Simulation summary

Q: What does PBEsol (partly with r2SCAN force constants) + T-matrix give for the Fe interstitial in rock-salt magnesium monoxide (charge state +3, 5 unpaired electrons) (remark: not checked against measurements; the defect's scattering is probably a little low; a charged defect's resonance can depend on the cell's size; leaves out scattering by the defect's spin or reorientation)?
A: The lowest resonant phonon-scattering frequency (sharp or broad, from the scattering phase shifts) is 2.8 THz.

Task: estimate the r2SCAN + T-matrix result for the Li interstitial in zinc-blende gallium monoarsenide (defect charge of +1) (remark: not checked against measurements; the defect's scattering is probably a little low; a charged defect's resonance can depend on the cell's size).
Answer: lowest resonant phonon-scattering frequency (sharp or broad, from the scattering phase shifts) 3.5 THz

Task: estimate the HSE06 (partly with r2SCAN force constants) + T-matrix result for a substitutional Cd impurity in carbon (Fd-3m, no. 227) (defect charge of -2) (remark: not checked against measurements; from a small supercell, whose images affect the defect strongly).
Answer: lowest resonant phonon-scattering frequency (sharp or broad, from the scattering phase shifts) 6.0 THz

Q: What does r2SCAN + T-matrix give for oxygen vacancies in corundum-type gallia (charge-neutral) (remark: not checked against measurements; the change in the bonds probably reaches beyond the atoms calculated; a lower structure may have been missed; this charge state may not be the stable one)?
A: The lowest resonant phonon-scattering frequency (sharp or broad, from the scattering phase shifts) is 1.5 THz.

Task: estimate the HSE06 (partly with r2SCAN force constants) + T-matrix result for an In dopant on an Al site in wurtzite aluminium nitride (P6₃mc, no. 186) (charge-neutral) (remark: not checked against measurements).
Answer: lowest resonant phonon-scattering frequency (sharp or broad, from the scattering phase shifts) 4.0 THz

Q: What does r2SCAN + T-matrix give for Fe on Al's site in alpha-Al2O3 (R-3c) (charge +2, 3 unpaired electrons) (remark: not checked against measurements; the defect's scattering is probably a little low; a charged defect's resonance can depend on the cell's size; leaves out scattering by the defect's spin or reorientation)?
A: The lowest resonant phonon-scattering frequency (sharp or broad, from the scattering phase shifts) is 10 THz.

Task: estimate the PBEsol (partly with r2SCAN force constants) + T-matrix result for a Mg dopant on a C site in 4H-carborundum (4H structure, magnesium shifted off the quasicubic carbon site to an interstitial-like position next to the vacancy, charge state +4) (remark: not checked against measurements; the defect's scattering is probably a little low; a charged defect's resonance can depend on the cell's size; from a small supercell, whose images affect the defect strongly; rough, as an atom is too loosely held to be harmonic).
Answer: lowest resonant phonon-scattering frequency (sharp or broad, from the scattering phase shifts) 0.38 THz

Task: estimate the HSE06 (partly with r2SCAN force constants) + T-matrix result for a Pt dopant on a Ga site in IGZO (R3m, no. 160) (ordered model, charge q = 0, spin moment 1 μ_B) (remark: not checked against measurements; leaves out scattering by the defect's spin or reorientation; the real, disordered material conducts heat much less well).
Answer: lowest resonant phonon-scattering frequency (sharp or broad, from the scattering phase shifts) 2.0 THz

Task: estimate the HSE06 (partly with r2SCAN force constants) + T-matrix result for a Br dopant on an O site in wurtzite zinc monoxide (P6₃mc, no. 186) (defect charge of +1) (remark: not checked against measurements; the defect's scattering is probably a little low; a charged defect's resonance can depend on the cell's size).
Answer: lowest resonant phonon-scattering frequency (sharp or broad, from the scattering phase shifts) 2.2 THz

Task: estimate the r2SCAN + T-matrix result for the H interstitial in zinc-blende ZnSe (defect charge of +1) (remark: not checked against measurements; the defect's scattering is probably a little low; a charged defect's resonance can depend on the cell's size; rough, as an atom is too loosely held to be harmonic).
Answer: lowest resonant phonon-scattering frequency (sharp or broad, from the scattering phase shifts) 2.9 THz

Task: estimate the r2SCAN + T-matrix result for Zr on B's site in BN (F-43m) (charge +1) (remark: not checked against measurements; the defect's scattering is probably a little low; a charged defect's resonance can depend on the cell's size).
Answer: lowest resonant phonon-scattering frequency (sharp or broad, from the scattering phase shifts) 4.6 THz

Task: estimate the PBEsol (partly with r2SCAN force constants) + T-matrix result for interstitial H in zinc-blende GaSb (F-43m) (charge -1) (remark: not checked against measurements; the defect's scattering is probably a little low; a charged defect's resonance can depend on the cell's size; from a small supercell, whose images affect the defect strongly; the host's gap nearly or wholly closes in this functional).
Answer: lowest resonant phonon-scattering frequency (sharp or broad, from the scattering phase shifts) 1.5 THz

Q: What does r2SCAN + T-matrix give for a W dopant on a Ge site in rutile germanium oxide (defect charge of +2) (remark: not checked against measurements; the defect's scattering is probably a little low; a charged defect's resonance can depend on the cell's size)?
A: The lowest resonant phonon-scattering frequency (sharp or broad, from the scattering phase shifts) is 1.5 THz.

Task: estimate the PBEsol (partly with r2SCAN force constants) + T-matrix result for Mg on Sn's site in rutile SnO2 (P42/mnm) (charge -2) (remark: not checked against measurements; the defect's scattering is probably a little low; a charged defect's resonance can depend on the cell's size).
Answer: lowest resonant phonon-scattering frequency (sharp or broad, from the scattering phase shifts) 4.4 THz